Computed values

transition-state theory on r2SCAN+rVV10 gives H2 adsorbed on a full inhibitor layer of butylphosphonic acid (bound by BuPO3H2 + OH* → PC4H10O3* + H2O; 3.3 per nm²) on amorphous HfO2 film surface with an areal OH density of 6.7/nm² (simulation cell cross-section 1.19 nm²) (remark: this method missed its lab check on layers' densities and losses; one patch of a glass that a learned potential made) a log10 of the attempt frequency for molecular desorption in s⁻¹ at 250 °C of 11.1, a log10 of the first-order rate constant for molecular desorption in s⁻¹ at 150 °C of 12.0, a log10 of the first-order rate constant for molecular desorption in s⁻¹ at 250 °C of 11.8, a log10 of the first-order rate constant for molecular desorption in s⁻¹ at 350 °C of 11.7 and a log10 of the first-order rate constant for molecular desorption in s⁻¹ at 450 °C of 11.6. transition-state theory on r2SCAN+rVV10 gives RuO4 adsorbed on a full inhibitor layer of ethanol (bound by EtOH → C2H5O* + ½ H2; 5.7 per nm²) on bare Ru(0001) (1.57 nm² cell) (remark: not checked against measurements; the adsorbed precursor is ionized, so this holds only at about one per cell; with estimated vibrations) a log10 of the attempt frequency for molecular desorption in s⁻¹ at 250 °C of 15.4. transition-state theory on r2SCAN+rVV10 gives MoCl5 adsorbed on a full inhibitor layer of trichloro(propyl)silane (bound by Si(nPr)Cl3 → SiC3H7Cl2* + Cl*; 1.7 per nm²) on pristine TiN(100) (simulation cell cross-section 1.78 nm²) (remark: not checked against measurements; with estimated vibrations) a log10 of the attempt frequency for molecular desorption in s⁻¹ at 400 °C of 19.3. transition-state theory on r2SCAN+rVV10 predicts that H2 adsorbed on a full inhibitor layer of (diethylamino)trimethylsilane (bound by SiMe3(NEt2) + H* → SiC3H9* + C4H11N; 0.7 per nm²) on methyl-terminated amorphous SiO2 with residual OH (2.8 Si-CH3 and 1.4 OH per nm²), a model of SiOCH (simulation cell cross-section 1.45 nm²) (remark: this method missed its lab check on layers' densities and losses; one patch of a glass that a learned potential made; the slab may have a lower form) has a log10 of the attempt frequency for molecular desorption in s⁻¹ at 250 °C of 12.7, a log10 of the first-order rate constant for molecular desorption in s⁻¹ at 250 °C of 13.0, a log10 of the first-order rate constant for molecular desorption in s⁻¹ at 350 °C of 12.9 and a log10 of the first-order rate constant for molecular desorption in s⁻¹ at 450 °C of 12.9.